aqueous conversion of [Zr(H3SiO4)(OH)2(H2O)3]⁺ (distorted octahedral, singlet, ligand bound by 1 O, protonated at O ×3) to [Zr(H3SiO4)(OH)2(H2O)4]⁺ (pentagonal bipyramidal, singlet, ligand bound by 1 O, protonated at O ×3), balanced by liquid water; ligand, in any protonation state: silicate | LC-ωPBE-D3(BJ)/SMD//B3LYP-D4 with no outer waters (remark: not checked against measurements) | standard Gibbs energy change at 25 °C: 42.5 kJ/mol
aqueous conversion of [B(H2PO4)2(OH)(H2O)] (tetrahedral, singlet, ligand bound by 2 phosphoryl O, protonated at phosphoryl O ×4) to [B(H2PO4)2(OH)] (trigonal planar, singlet, ligand bound by 2 phosphoryl O, protonated at phosphoryl O ×4), balanced by liquid water; ligand, in any protonation state: phosphate | ωB97M-V/SMD//B3LYP-D4 with no outer waters (remark: not checked against measurements) | standard Gibbs energy change at 25 °C: 7.1 kJ/mol
aqueous conversion of [FeCl2(OH)(H2O)2]⁻ (trigonal bipyramidal, quintet) to [FeCl2(OH)(H2O)]⁻ (tetrahedral, quintet), balanced by liquid water | LC-ωPBE-D3(BJ)/SMD//B3LYP-D4 with no outer waters (remark: not checked against measurements) | standard Gibbs energy change at 25 °C: -7.7 kJ/mol
aqueous conversion of [Ba(NO3)(H2O)8]⁺ (capped square antiprismatic, singlet, ligand bound by 1 O) to [Ba(NO3)(H2O)6]⁺ (dodecahedral, singlet, ligand bound by 2 O), balanced by liquid water; ligand, in any protonation state: nitrate | PBE0-D3(BJ)/SMD//B3LYP-D4 with no outer waters (remark: not checked against measurements) | standard Gibbs energy change at 25 °C: -12.3 kJ/mol
aqueous conversion of [Ce(C4H4O6)(OH)(H2O)4]⁺ (dodecahedral, singlet, ligand bound by 1 alcohol OH and 2 carboxyl O, protonated at alcohol O and coordinated alcohol O) to [Ce(C4H4O6)(OH)(H2O)5]⁺ (dodecahedral, singlet, ligand bound by 1 alcohol O and 1 carboxyl O, protonated at alcohol O and carboxyl O), balanced by liquid water; ligand, in any protonation state: L-tartrate | r2SCAN-D4/SMD//B3LYP-D4 with no outer waters (remark: not checked against measurements) | standard Gibbs energy change at 25 °C: 9.0 kJ/mol
aqueous conversion of [Zr(P2O7)(H2O)6] (square antiprismatic, singlet, ligand bound by 2 phosphoryl O) to [Zr(HP2O7)(OH)(H2O)4] (pentagonal bipyramidal, singlet, ligand bound by 2 phosphoryl O, protonated at phosphoryl O), balanced by liquid water; ligand, in any protonation state: pyrophosphate | ωB97M-V/SMD//B3LYP-D4 with 12 explicit outer waters and a learned potential's vibrations (remark: not checked against measurements; unsure by about 10 kJ/mol) | standard Gibbs energy change at 25 °C: 34.0 kJ/mol
aqueous conversion of [La(C10H12N2O8)(H2O)3]⁻ (roughly capped square antiprismatic, singlet, ligand bound by 2 amine N and 4 carboxyl O) to [La(C10H12N2O8)(H2O)]⁻ (pentagonal bipyramidal, singlet, ligand bound by 2 amine N and 4 carboxyl O), balanced by liquid water; ligand, in any protonation state: ethylenediaminetetraacetate | PBE0-D3(BJ)/SMD//B3LYP-D4 with no outer waters (remark: not checked against measurements) | standard Gibbs energy change at 25 °C: -17.9 kJ/mol
aqueous conversion of [Cu(C5H10NO2S)(H2O)2] (distorted tetrahedral, singlet, ligand bound by 1 amine N and 1 thioether S) to [Cu(C5H10NO2S)(H2O)] (tetrahedral, singlet, ligand bound by 1 amine N, 1 carboxyl O and 1 thioether S), balanced by liquid water; ligand, in any protonation state: L-methioninate | r2SCAN-D4/SMD//B3LYP-D4 with no outer waters (remark: not checked against measurements) | standard Gibbs energy change at 25 °C: -4.3 kJ/mol
aqueous conversion of [WO2(C2HO4)(C2O4)(H2O)]⁻ (distorted octahedral, singlet, ligand bound by 3 carboxyl O, protonated at carboxyl O) to [WO(C2O4)2(OH)]⁻ (octahedral, singlet, ligand bound by 4 carboxyl O), balanced by liquid water; ligand, in any protonation state: oxalate | PBE0-D3(BJ)/SMD//B3LYP-D4 with no outer waters (remark: not checked against measurements) | standard Gibbs energy change at 25 °C: -4.9 kJ/mol
aqueous conversion of [TaO(C2H3O2)2(OH)2(H2O)]⁻ (distorted octahedral, singlet, ligand bound by 2 carboxyl O) to [TaO(C2H3O2)2(OH)2]⁻ (pentagonal bipyramidal, singlet, ligand bound by 4 carboxyl O), balanced by liquid water; ligand, in any protonation state: acetate | PBE0-D3(BJ)/SMD//B3LYP-D4 with no outer waters (remark: not checked against measurements) | standard Gibbs energy change at 25 °C: 8.1 kJ/mol
aqueous conversion of [MoO(H2PO4)(OH)2(H2O)2] (distorted octahedral, doublet, ligand bound by 1 phosphoryl O, protonated at phosphoryl O ×2) to [MoO(H2PO4)(OH)2(H2O)] (square pyramidal, doublet, ligand bound by 1 phosphoryl O, protonated at phosphoryl O ×2), balanced by liquid water; ligand, in any protonation state: phosphate | r2SCAN-D4/SMD//B3LYP-D4 with no outer waters (remark: not checked against measurements) | standard Gibbs energy change at 25 °C: 4.9 kJ/mol
aqueous conversion of [Mn(C2H5O7P2)(OH)(H2O)3]⁻ (octahedral, quintet, ligand bound by 2 phosphoryl O, protonated at alcohol O and phosphoryl O) to [Mn(C2H5O7P2)(OH)(H2O)2]⁻ (square pyramidal, quintet, ligand bound by 2 phosphoryl O, protonated at alcohol O and phosphoryl O), balanced by liquid water; ligand, in any protonation state: 1-hydroxyethane-1,1-diphosphonate | LC-ωPBE-D3(BJ)/SMD//B3LYP-D4 with no outer waters (remark: not checked against measurements) | standard Gibbs energy change at 25 °C: 3.4 kJ/mol
aqueous conversion of [Hf(C6H5O3)(OH)(H2O)4]²⁺ (pentagonal bipyramidal, singlet, ligand bound by 1 carbonyl O and 1 phenolic O) to [Hf(C6H5O3)(OH)(H2O)5]²⁺ (dodecahedral, singlet, ligand bound by 1 carbonyl O and 1 phenolic O), balanced by liquid water; ligand, in any protonation state: maltolate | LC-ωPBE-D3(BJ)/SMD//B3LYP-D4 with no outer waters (remark: not checked against measurements) | standard Gibbs energy change at 25 °C: 22.8 kJ/mol
aqueous conversion of [RuO2(C6H6O7)(H2O)] (trigonal bipyramidal, triplet, ligand bound by 1 alcohol O and 1 carboxyl O, protonated at carboxyl O ×2) to [RuO(C6H6O7)(OH)2] (square pyramidal, singlet, ligand bound by 1 alcohol O and 1 carboxyl O, protonated at carboxyl O ×2), balanced by liquid water; ligand, in any protonation state: citrate | LC-ωPBE-D3(BJ)/SMD//B3LYP-D4 with no outer waters (remark: not checked against measurements) | standard Gibbs energy change at 25 °C: -7.4 kJ/mol
aqueous conversion of [La(C3H2O4)(OH)(H2O)6] (distorted dodecahedral, singlet, ligand bound by 1 carboxyl O) to [La(C3H2O4)(OH)(H2O)5] (dodecahedral, singlet, ligand bound by 2 carboxyl O), balanced by liquid water; ligand, in any protonation state: malonate | PBE0-D3(BJ)/SMD//B3LYP-D4 with no outer waters (remark: not checked against measurements) | standard Gibbs energy change at 25 °C: 2.7 kJ/mol
aqueous conversion of [Mn(C6H4O2)(OH)(H2O)2]⁻ (distorted trigonal bipyramidal, sextet, ligand bound by 2 phenolic O) to [Mn(C6H5O2)(OH)2(H2O)]⁻ (tetrahedral, sextet, ligand bound by 1 phenolic O, protonated at phenolic O), balanced by liquid water; ligand, in any protonation state: catecholate | ωB97M-V/SMD//B3LYP-D4 with no outer waters (remark: not checked against measurements) | standard Gibbs energy change at 25 °C: 24.3 kJ/mol